Calculated properties

1. kyawthuite (BiSbO4) (C2/c): HSE06 computed minimum direct band gap 4.42 eV, computed band gap including spin-orbit coupling 4.10 eV, computed lowest direct bandgap including spin-orbit interaction 4.20 eV
2. HgGe$_{2}$I$_{4}$ (R$\bar{3}$m): HSE06 computed minimum direct band gap 2.42 eV, computed band gap including spin-orbit coupling 2.27 eV, computed lowest direct bandgap including spin-orbit interaction 2.27 eV
3. Cs2Rb3AuP2 (P63/mmc): HSE06 computed minimum direct band gap 1.15 eV, computed band gap including spin-orbit coupling 0.87 eV, computed lowest direct bandgap including spin-orbit interaction 1.08 eV
4. KAgPdF$_{6}$ (potassium silver palladium fluoride) (P312): HSE06 computed minimum direct band gap 2.89 eV, computed band gap including spin-orbit coupling 2.74 eV
5. Sr$_{3}$CaRu$_{2}$O$_{9}$ (strontium calcium ruthenium oxide) (P2$_{1}$/c): HSE06 computed minimum direct band gap 2.64 eV
6. PON (P1): HSE06 computed minimum direct band gap 6.67 eV, computed band gap including spin-orbit coupling 6.67 eV
7. RbNaSn$_{2}$As$_{2}$ (rubidium sodium tin arsenide) (P3m1): HSE06 computed minimum direct band gap 0.81 eV, computed band gap including spin-orbit coupling 0.76 eV, computed lowest direct bandgap including spin-orbit interaction 0.78 eV
8. Rb$_{5}$GdCr$_{4}$O$_{16}$ (rubidium gadolinium chromium oxide) (P2/m): HSE06 computed minimum direct band gap 3.94 eV
9. anatase TiO$_{2}$: GW (G₀W₀@r2SCAN) computed minimum direct band gap 4.08 eV, quasi-particle pole strength at the valence band top 0.72, QP renormalization factor Z$_{CBM}$ 0.74; vs experiment: smallest direct gap 3.5 eV (anatase)
10. Cs$_{2}$KDyCl$_{6}$ (cesium potassium dysprosium chloride) (Fm$\bar{3}$m): HSE06 (remark: 4f levels left out) computed minimum direct band gap 6.62 eV
11. Ca$_{2}$ZrVO$_{6}$ (calcium zirconium vanadium oxide) (C2/m): HSE06 computed minimum direct band gap 2.60 eV
12. Y$_{2}$Mn$_{3}$Sb$_{3}$O$_{14}$ (C2/m): r2SCAN+U computed minimum direct band gap 1.55 eV, computed band gap including spin-orbit coupling 1.42 eV
13. BaPtV$_{2}$O$_{8}$ (barium platinum vanadium oxide) (P$\bar{3}$): HSE06 computed minimum direct band gap 3.69 eV, computed band gap including spin-orbit coupling 3.49 eV, computed lowest direct bandgap including spin-orbit interaction 3.56 eV
14. Sr$_{2}$Pb$_{2}$Cu$_{2}$RuO$_{8}$Cl (P4/mmm): r2SCAN+U computed minimum direct band gap 0.59 eV, computed band gap including spin-orbit coupling 0.39 eV
15. KMnCl$_{3}$ (potassium manganese chloride) (Pnma): HSE06 computed minimum direct band gap 5.70 eV
16. CsH$_{2}$SI (Pmma): r2SCAN+rVV10 computed minimum direct band gap 4.06 eV, computed band gap including spin-orbit coupling 3.87 eV